DFT results

When a substitutional niobium impurity at the hafnium site next to a substitutional nitrogen impurity at the oxygen site in m-HfO2 (charge -1, spin 1/2, on the O site with 4 Hf at a mean 2.20 Å, about C1 symmetry, nucleus: Nb with 6 O at 2.05 to 2.26 Å and 1 N at 2.12 Å, part of the defect and with the most spin) is calculated with r2SCAN on HSE06 geometries (remark: not checked against measurements), the quadrupole coupling eQVzz/h of ⁹³Nb is -115 MHz. We ran r2SCAN+rVV10 on the etch step (*N)2(*NH)SiCl + H2O(g) → (*N)2SiCl(OH)···*NH2 (H2O adding across the Si-N back bond (to *NH)) on β-Si3N4(0001) at surface densities of 6.0 Cl nm⁻² and 6.0 NH nm⁻² (1.50 nm² cell) (remark: this method missed its lab check on barriers; other bonds change too; the product isn't quite the equation's) and found that its reverse barrier is 1.52 eV. We ran rev-vdW-DF2 on SiH2Cl2 adsorbed on silicon-terminated IrSi(011) (lattice axes b < a < c) with a precoverage of 5.1 F per nm² (1.57 nm² cell) (remark: it may split as it lands) and found that its net Bader charge on the adsorbate is 0.15 e, its work function change on adsorption is -0.35 eV and its highest harmonic wavenumber of the adsorbate is 2251 cm-1. We ran LAK on r2SCAN geometries on an O atom (bonded to 2 Ga and 1 Zn; 1.87 Å from the defect) at interstitial H (charge -1; as a hydroxyl; nearest metals Ga at 2.3 Å, Zn at 2.4 Å, Ga at 2.6 Å, Ga at 2.7 Å and Zn at 2.8 Å) in amorphous Ga-Zn-O with Ga:Zn = 1:2 (remark: such values missed their lab check; a learned potential made the glass; it may ionize in a larger cell; metals trap two of the electrons, and in HSE06 such forms are almost never as stable as charge +1) and found that its quadrupole coupling C_Q of ¹⁷O is 5.25 MHz. When a C atom (bonded to N and 2 C; one of 2 alike) of intact adsorbed benzotriazole on bare Si(100), with buckled dimers (p(2×2)) (coverage 0.85 per nm²) is calculated with HSE06 ΔSCF on r2SCAN+rVV10 geometries (remark: not checked against measurements; less sure, as electrons probably drifted into a level that the hole pulls down), the core-level C 1s binding-energy shift (relative to C bonded to N and 2 C in gaseous benzotriazole, a mean over 2 such atoms) is -0.41 eV. When zinc blende GaN with Mg on 6.25% of the cation sites and W on 2.08% of the cation sites (stress-free, one quasi-random Ga44Mg3WN48 cell) is calculated with r2SCAN+rVV10 (remark: not checked against measurements), the energy relative to the wurtzite phase is 8.3 meV per formula unit. We ran DD-PBE0 on HSE06 geometries on Ca on Al's site next to Hf on Al's site in α-Al2O3 (R-3c) (charge -1, spin 1/2, about C3 symmetry, nucleus: Al with 6 O at 1.81 to 2.01 Å, 2.9 Å from the atom with the most spin, mean of 3 alike) (remark: the isotropic part lacks core polarization) and found that its isotropic ²⁷Al hyperfine coupling a is 8.62 MHz and its axial ²⁷Al hyperfine coupling b (A∥ = a + 2b) is 0.49 MHz. When vacancy-assisted vanadium migration in AlSc (Pm-3m) (on Sc's site, paired with a vacancy of Sc) is calculated with optB86b-vdW on r2SCAN geometries (remark: not checked against measurements; the whole cell distorts, so it may depend on the cell's size; an upper bound; activation energies built on it missed their lab check), the migration barrier (in all three dimensions) is 1.50 eV and the top of the highest hop in which the guest moves (above the lowest guest-vacancy pair) is 1.50 eV. We ran rev-vdW-DF2 on CH3 adsorbed on Ru(10-15) precovered with 1.8 (EtCp) per nm² (1.69 nm² cell) and found that its net Bader charge on the adsorbate is -0.32 e, its work function change on adsorption is -0.09 eV and its highest harmonic wavenumber of the adsorbate is 2990 cm-1. When the reaction Si-CH3 + HBr → Si-Br + CH4 of one molecule with one Si-CH3 bond in a-SiC:H (42 at.% H, Si40C44H60) (at one 1.89 Å bond picked as typical, with the attacked Si bonded to 3 C and 1 Si, and the leaving C to 3 H and 1 Si at angles of 107°, 107° and 119° to the bond) is calculated with r2SCAN+rVV10 (remark: the glass is a bond-switching model), the zero-point correction to the energy of the molecule beside the bond before it reacts (relative to the free gas and the empty glass) is 0.03 eV and the zero-point correction to the reaction energy (from the free gas and the empty glass, with the by-product removed to the gas) is 0.07 eV. We ran ωB97M-V/SMD//B3LYP-D4 on the aqueous cleavage of the Sc-O bond of Sc(OH)2(H2O)-OSi(OH)3 (a cluster model of a silicate of Sc) by OH⁻ (3 further explicit waters, etchant at 1 mol/L, hydrolysis) (remark: this method missed its lab check; includes the metal's uptake of water; the metal may hold too few waters; forms with a further bridge, which can be much lower, were left out) and found that its Gibbs energy of the reactant complex relative to the separated reactants (25 °C) is -66.6 kJ/mol, its Gibbs energy of the transition state relative to the separated reactants (Sc-O breaks, 25 °C) is -24.5 kJ/mol and its Gibbs energy of the product complex relative to the separated reactants (25 °C) is -57.4 kJ/mol. When the reaction Zn-O-H* + SiH(NMe2)3 → Zn-O-SiH(NMe2)2* + HNMe2 (next cycle's ligand exchange; following O-H* + ZnMe2 → O-ZnMe* + CH4 and then O-ZnMe* + H2O → O-Zn(OH)* + CH4; the grafted Zn is bonded to one O and one OH of the surface) on α-cristobalite SiO2(101) at a hydroxyl coverage of 4.9 nm⁻² (one OH per silanol Si) (1.63 nm² cell) is calculated with rev-vdW-DF2//r2SCAN+rVV10 (remark: not checked against measurements; the by-product is still bonded; the reference surface relaxed to a lower form), the reaction energy (from the separated reactants to the adsorbed products, before desorption) is -0.63 eV and the desorption energy of the gaseous product is 0.01 eV.